- MgGaF5 in C2221, O on F's site, site 4a at 0.66 0 0: r²SCAN with HSE06 band edges emission linewidth at 300 K for hole capture by the -1 charge state 0.83 eV
- (001) ZrVO4 surface in I41/a, top layer 2 O, then ZrV, from the bulk band edges: HSE06 IP 6.58 eV
- monoclinic HfO2 in P21/c, Ca on Hf's site next to Nb on Hf's site: HSE06 pairing energy (positive = bound) for Fermi energy at mid-gap 0.67 eV, pairing energy (positive = bound) for Fermi energy at the conduction band edge -0.39 eV
- SrPtGe in P213, V_Pt (q = 0) defect, Pt-rich limit: r2SCAN unrelaxed defect formation energy 2.69 eV, change in net magnetic moment 0.0 Bohr magnetons